Q: What does PBEsol0 give for Li2FeO3 (Cmc21) (-2% biaxial strain parallel to (100)) (remark: doubtful: the cells may differ in a second way, such as a distortion that only some of them made, so their differences needn't come from the stated change)?
A: The calculated energy band gap is 2.52 eV.

Task: estimate the LDA+U result for Na3V6N11 (P4bm) (10 GPa) (remark: doubtful: so small a gap may close between the k-points).
Answer: calculated energy band gap 0.05 eV